formula & functional & remark & activation barrier from the adsorbed reactant [eV] \\
\hline
dissociation of adsorbed SiCl$_{2}$OCH(CH$_{3}$)$_{2}$ into adsorbed CH$_{3}$CH(CH$_{3}$)O and SiCl$_{2}$ on the Si-terminated C54 TiSi$_{2}$(111) surface & rev-vdW-DF2 & this method missed its lab check & 0.68 \\